Q: What does HSE06-D3//r2SCAN+rVV10 give for WF6 adsorption on GaAs(110) bearing Ga–OH and As–H terminations, one per top atom (coverage 0.74 per nm², reacted: WOF6 (with O from the surface, on Ga)) (remark: not checked against measurements; the surface is metastable, as it has a lower form; other products may be lower)?
A: The reactive adsorption energy from the gas (negative if exothermic) is -1.47 eV.

Task: estimate the r2SCAN+rVV10 result for the ligand transfer F* + Si(CH3)4 → CH3* + SiF(CH3)3, which hands CH3 to a top Li atom (originally bonded to 5 F) on (100) surface of LiF (cell area 1.18 nm²).
Answer: r(C-Li) at the TS, bond formed 2.08 Å, r(Si-F) at the TS, bond formed 1.70 Å, r(Si-C) at the TS, bond broken 3.22 Å, r(F-Li) at the TS, bond broken 2.43 Å and lower bound on the barrier's imaginary frequency along the reaction coordinate at the transition state 73 cm^-1

Q: What does PBEsol give for the band of the bend of OH bonded to two Al (the 2nd highest in wavenumber of 4 such; one mode per cell) at the reacting site after the step O-H* + HfCl4 → O-HfCl3* + HCl on amorphous Al2O3 with 7.2 OH per nm² (1.1 nm² cell) (remark: not checked against measurements; one small patch, and a learned potential made the glass; other bonds also changed, which the equation doesn't show; the product may have lower forms)?
A: The infrared intensity per cell for polarization perpendicular to the surface is 29 km/mol.

Q: What does r2SCAN give for an O atom (bonded to 3 In and 1 Ga; 3.28 Å from the defect) at interstitial H (charge -1; as a hydroxyl; nearest metals In at 2.1 Å, In at 2.4 Å, In at 2.4 Å, In at 2.7 Å and In at 2.8 Å) in indium gallium oxide (amorphous, 2 In per 1 Ga) (remark: such values missed their lab check; a learned potential made the glass; the structure isn't a minimum in HSE06; it may ionize in a larger cell; metals trap two of the electrons, and in HSE06 such forms are almost never as stable as charge +1)?
A: The electric quadrupole coupling constant C_Q of the O-17 nucleus is -1.87 MHz and the asymmetry parameter η of the electric field gradient tensor is 0.50.

Q: What does rev-vdW-DF2 give for tmm adsorbed on Hf/N-terminated HfN(100) (tmm: trimethylenemethane) (remark: this method missed its lab check)?
A: The energy of formation from CH4(g) and H2(g) is 2.35 eV.

Q: What does RPBE give for Mo substituting for Ni at the (101) twin boundary in MnP-type NiSi (one solute atom per 1.01 nm²) (remark: not checked against measurements)?
A: The min E_seg vs. substitutional solute in bulk NiSi (E_seg < 0: segregation favored) is -0.06 eV.

Q: What does r2SCAN give for an O vacancy holding one H in amorphous In-W oxide (In:W = 5:1) (total charge +1, r(W–H) = 1.82 Å, r(H···O) = 2.30 Å to the nearest O) (remark: a learned potential made the glass; this method's wavenumbers just missed their lab check)?
A: The largest harmonic wavenumber of the hydrogen vibrations is 1497 cm^-1 and the Bader charge of the hydrogen atom is -0.47 e.

Task: estimate the rev-vdW-DF2 result for Ir(CH2CCH2)(CO)3 adsorbed on Ir(111) with a precoverage of 6.2 CH3C nm⁻² (A = 1.61 nm²) (remark: this method missed its lab check on clean surfaces; an adsorbed state may be short-lived).
Answer: formation energy relative to Ir(s), CH4(g), H2O(g) and H2(g) 8.08 eV and change in adsorption energy relative to the clean surface (positive = weaker binding) 2.07 eV

Q: What does r2SCAN on HSE06 geometries give for In on P's site in zinc-blende InP (space group F-43m) (charge -1, spin 1/2, about Cs symmetry, nucleus: In with 3 P at 2.54 to 2.56 Å and 1 In at 2.79 Å, 2.79 Å from the atom with the most spin) (remark: the isotropic part lacks core polarization; in a test radical the isotropic part was over 25% off the all-electron value)?
A: The isotropic part of the ¹¹⁵In hyperfine interaction is 907 MHz and the anisotropic ¹¹⁵In hyperfine interaction constant b (A∥ = a + 2b) is 105 MHz.

Task: estimate the DD-PBE0 on HSE06 geometries result for technetium incorporated on the indium sublattice in bixbyite diindium trioxide (space group Ia-3) (charge +3, spin 1/2, on the In site with 6 O at a mean 2.19 Å, about C2 symmetry, nucleus: In with 6 O at 2.10 to 2.34 Å, 3.4 Å from the atom with the most spin, mean of 2 alike).
Answer: ¹¹⁵In nuclear quadrupole coupling constant 146 MHz and Voronoi spin population of the atom 0.008 electrons

Task: estimate the r2SCAN result for an O atom (bonded to 3 Ga; 2.96 Å from the defect) at an O vacancy holding two H (charge +2; as one H on metal and a hydroxyl; the missing O was bonded to 3 Ga; nearest metals Ga at 1.8 Å, Ga at 1.8 Å, Ga at 2.3 Å, Ga at 2.9 Å and Ga at 3.3 Å) in Ga2O3 with an amorphous structure (remark: not checked against measurements; a learned potential made the glass; without the cell's charged background, about 0.2 eV higher per unit of positive charge; with the core hole its sign may differ).
Answer: O 1s binding energy shift in the initial-state approximation, relative to the O mean in the pristine film 0.26 eV and change in the atom's initial-state O 1s binding energy on introducing the defect 0.17 eV

Q: What does r2SCAN give for titanium diboride (TiB2) (space group P6/mmm) (AlB2-type phase, under pure shear stress on (0001) along [1-100]) (remark: this method missed its lab check)?
A: The theoretical strength in shear τ_th (first local maximum of the Cauchy stress) is 46.4 GPa and the normalized ideal shear strength τ_max/G is 0.175.

Task: estimate the B2GP-PLYP-D3(BJ)//ωB97X-D3(BJ) result for the gas-phase dissociation Ti(NMe2)3(SMe) → Ti(NMe2)3 + SMe (remark: not checked against measurements).
Answer: bond strength (BDE, 0 K) 3.66 eV

Q: What does rev-vdW-DF2 give for an ordered monolayer of the thiol C11H24OS (R-SH → RS* + ½ H2, R = 11-hydroxyundecyl) on (111) face of bare platinum (coverage 5 molecules nm⁻², 1 per surface cell) (remark: this kind of calculation missed its lab check)?
A: The height of the monolayer's topmost atom above that of the uncoated surface, excluding hydrogen atoms is 14.9 Å.

Task: estimate the r2SCAN result for an O atom (bonded to 1 In, 1 Ga and 1 Zn; to 1 In, 2 Ga and 1 Zn without the defect; 2.69 Å from the defect) at interstitial H (charge +1; as a hydroxyl; nearest metals Ga at 2.5 Å, In at 2.6 Å, In at 2.7 Å, In at 2.8 Å and In at 2.8 Å) in amorphous In-Ga-Zn-O (In:Ga:Zn = 3:2:1) (remark: not checked against measurements; a learned potential made the glass; without the cell's charged background, about 0.2 eV higher per unit of positive charge; with the core hole its sign may differ).
Answer: O 1s binding energy shift in the initial-state approximation, relative to the O mean in the pristine film -0.05 eV and change in the atom's initial-state O 1s binding energy on introducing the defect -0.47 eV

Task: estimate the HISS result for hydrogen interstitial (H_i) in a-In-Sn-Zn-O with In:Sn:Zn = 1:1:1 (remark: a learned potential made the glass; not checked against measurements).
Answer: inter-site standard deviation of the lowest single-step proton migration barrier between O atoms, charge +1 0.31 eV

Q: What does r2SCAN+rVV10 give for the reaction O-Y(MeCp)2* + O3 → O-Y(MeCp)(MeCpO3)* (oxidant's insertion; following O-H* + Y(MeCp)3 → O-Y(MeCp)2* + MeCpH; the grafted Y is bonded to one O and one OH of the surface) on α-cristobalite SiO2(101) terminated by 4.9 non-geminal single silanol groups per nm² (surface supercell of 1.63 nm²)?
A: The TS bond distance C-O, shorter of the two bonds formed in the reaction is 1.81 Å, the TS bond distance C-O, longer of the two bonds formed in the reaction is 2.69 Å and the lower bound on the size of the imaginary frequency along the reaction coordinate at the TS is 224 cm^-1.

Task: estimate the HSE06 ΔSCF result for a Si atom (bonded to 1 O at 1.61 Å, 1 H at 1.80 Å and 2 Si at 2.35 to 2.39 Å; 2.0 Å from the defect's centre; 1.0 Å into the Si from the interface) at a regular Si-Si bond with added F (charge +1; 0.9 Å into the Si from the interface) in a stack of Si4O5N2 on Si(001) (remark: atoms' shifts narrowly missed their lab check; one small model of the interface; the frozen core made Si's shifts 12% too large in test molecules).
Answer: silicon 2p core-electron binding energy relative to its average inside the Si with the defect absent 2.61 eV

Task: estimate the HSE06 result for an O atom (bonded to 3 Hf at 1.99 to 2.05 Å; 2.8 Å from the defect's centre; 1.5 Å into the amorphous HfO2 from the SiO2/HfO2 interface nearest the channel's upper face) at an O vacancy (charge 0; 0.9 Å into the amorphous HfO2 from the SiO2/HfO2 interface nearest the channel's upper face) in a stack of HfO2 on SiO2/Si(110) (remark: one small model of the interface).
Answer: IAO atomic charge of oxygen in the electronic ground state -0.70 e

Q: What does r2SCAN give for hydrogen in an interstitial position complexed with sodium incorporated on the tin sublattice in alpha-tin(II) oxide (space group P4/nmm) (charge 0, C1 symmetry, atom: the defect's H, with 1 O and 1 Na as neighbours)?
A: The largest principal self-force constant with all other atoms frozen is 39.7 eV/Å², the intermediate principal value of the onsite force-constant tensor Φ_ii (all other atoms clamped) is 3.05 eV/Å², the self-force constant along the softest principal axis with the rest of the lattice frozen is 2.10 eV/Å² and the harmonic ZPE(H) − ZPE(D) is 87 meV.

Q: What does HSE06 give for nickel incorporated on the aluminum sublattice in rhombohedral lanthanum aluminium oxide (net spin moment: 1 μB for charge 0, 2 μB for charge -1)?
A: The configuration-coordinate difference ΔQ between the q = 0 and q = -1 equilibrium geometries is 2.35 amu^½ Å and the largest atom displacement on changing charge state, 0/-1 is 0.14 Å.

Task: estimate the PBEsol on HSE06 geometries result for an O vacancy with added 2 F (charge 0; 0.3 Å into the amorphous HfO2 from the interface; nearest its centre are F at 0.9 Å, F at 1.6 Å and In at 2.3 Å) in a stack of a-HfO2/a-InGa3Zn2O8 stack (remark: atoms' shifts narrowly missed their lab check; one small model of the interface).
Answer: defect-induced initial-state Hf 4f core-level shift for one atom 3.3 Å from the defect center -0.20 eV, defect-induced initial-state Hf 4f core-level shift for one atom 3.5 Å from the defect center 0.09 eV, defect-induced initial-state O 1s core-level shift for one atom 3.8 Å from the defect center 0.08 eV, initial-state O 1s BE shift due to the defect for the atom with the lower of 2 distinct values 3.9 Å from its center -0.54 eV, defect-induced O 1s BE shift without final-state effects (one atom 3.9 Å from the defect center, higher signed value of the 2 site types there) 0.06 eV and defect-induced initial-state O 1s core-level shift for one atom 4.1 Å from the defect center -0.06 eV

Task: estimate the rev-vdW-DF2 result for the reaction Ru(Me-amd)2(CO)2* → Ru(Me-amd)2(CO)* + CO* on Al-terminated RuAl(100) precovered with 14.9 Al per nm² (1.61 nm² cell, Me-amd: N,N'-dimethylacetamidinate) (remark: this method missed its lab check on clean surfaces' barriers; the surface itself rearranges; the saddle has no imaginary mode on a rigid slab; the layer is metastable; an earlier saddle may be higher).
Answer: E_a from the adsorbed reactant 0.86 eV

Task: estimate the r2SCAN result for an In atom (bonded to 5 O; to 6 O without the defect; 2.37 Å from the defect) at an O vacancy holding one H (charge +1; as H on metal; the missing O was bonded to 2 In and 2 Zn; nearest metals Zn at 1.9 Å, Zn at 2.2 Å, In at 2.4 Å, In at 2.4 Å and Zn at 3.1 Å) in indium zinc oxide (amorphous, 1 In per 3 Zn) (remark: such values missed their lab check, which had only other elements; a learned potential made the glass).
Answer: C_Q(¹¹⁵In) -308 MHz and asymmetry parameter η of the electric field gradient tensor 0.88